formula & space group & method & remark & result \\
\hline
PrScS$_{3}$ & Pnma & DFT (r2SCAN) & 4f levels left out & theoretical least direct gap 2.20 eV \\
Y$_{11}$AuGa$_{20}$O$_{48}$ & C2 & r2SCANh & - & theoretical least direct gap 2.90 eV; density 5.98 g/cm³; energy above competing phases 25 meV/atom \\
Gd$_{2}$Th$_{2}$UO$_{10}$ & R-3m & hybrid DFT (HSE06) & - & theoretical least direct gap 3.11 eV \\
Ba$_{4}$PtO$_{6}$ & R-3c & hybrid DFT (HSE06) & - & theoretical least direct gap 3.54 eV; theoretical band gap with spin-orbit coupling 3.41 eV \\
La$_{6}$TeI$_{10}$ & P-1 & hybrid DFT (HSE06) & - & theoretical least direct gap 0.66 eV \\
LaSbSiO$_{6}$ & P312 & DFT (r2SCAN) & - & theoretical least direct gap 4.88 eV \\
Li2CdGeO4 & Pmn21 & hybrid DFT (HSE06) & - & theoretical least direct gap 4.36 eV; theoretical band gap with spin-orbit coupling 4.21 eV; density 4.67 g/cm³; energy above competing phases -41 meV/atom \\
Hg$_{5}$Cd$_{5}$Te$_{2}$S$_{8}$ & Pmc2$_{1}$ & hybrid DFT (HSE06) & - & theoretical least direct gap 0.78 eV \\